Computed values

## wurtzite GaN in P63mc, Ca on Ga's site next to Sn on Ga's site, charge +1, spin 1/2, about C1 symmetry, nucleus: Ga with 4 N at 1.92 to 1.95 Å, 1.95 Å from the atom with the most spin
PBEsol on HSE06 geometries results
remark: the isotropic part lacks core polarization
isotropic hyperfine parameter a(⁶⁹Ga): -56.8 MHz
Ga-69 dipolar hyperfine constant A$_{dip}$ (A∥ = A$_{iso}$ + 2A_dip): 2.28 MHz

## monoclinic gallium sesquioxide, substitutional Sn on the Ga site adjacent to substitutional Ca on the Ga site, charge +1, spin 1/2, on the Ga site with 6 O at a mean 2.00 Å and the Ga site with 6 O at a mean 2.00 Å, about C1 symmetry, nucleus: Ga with 6 O at 1.93 to 2.06 Å, 2.06 Å from the atom with the most spin
PBEsol on HSE06 geometries results
remark: the isotropic part lacks core polarization
isotropic hyperfine parameter a(⁶⁹Ga): -37.2 MHz
Ga-69 dipolar hyperfine constant A$_{dip}$ (A∥ = A$_{iso}$ + 2A_dip): -0.30 MHz